Calculated properties

| Crystal | Space group | Theory | Remark | ΔE_mix vs. Cmmm WMoO4 and Cmmm WMoS4 [meV/atom] |
|---|---|---|---|---|
| WMoS2O2 | Cmmm | r²SCAN | doubtful: the cell and its end members may not have kept one structure | 139.9 |